DFT results

| formula | space group | system | experimental value | theory | calculated band gap [eV] |
|---|---|---|---|---|---|
| Cl$_2$O$_3$Si$_2$ | C2 | - | - | hybrid DFT (HSE06) | 7.35 |
| BI$_7$Pb$_2$ | P1 | - | - | hybrid DFT (HSE06) | 3.26 |
| Cl$_2$Ge$_2$O$_3$ | P321 | - | - | hybrid DFT (HSE06) | 5.70 |
| AlNa$_3$S$_3$ | P2$_1$/c | - | - | hybrid DFT (HSE06) | 4.05 |
| F$_{13}$KSb$_4$ | I$\bar{4}$ | - | - | hybrid DFT (HSE06) | 6.12 |
| Gd$_3$GePd$_2$Sc$_3$ | P$\bar{6}$2m | - | - | DFT-PBE | 0.00 |
| AcInO3 | Pnma | - | - | hybrid DFT (HSE06) | 3.92 |
| La$_2$MoO$_{12}$Te$_3$ | Pnma | - | - | hybrid DFT (HSE06) | 4.30 |
| F$_6$ITl | R$\bar{3}$ | start: r²SCAN | - | GW (G₀W₀@r2SCAN) | 6.49 |
| BiPdTe | P213 | - | band gap 0 eV (cobaltite type, a metal, no gap) | DFT (r2SCAN) | 0.00 |
| TlSbF$_6$ (thallium(I) hexafluoroantimonate) | R$\bar{3}$ | - | - | hybrid DFT (HSE06) | 5.34 |
| F$_2$Li$_{11}$O$_{12}$Ta$_3$ | C2/m | - | - | hybrid DFT (HSE06) | 4.43 |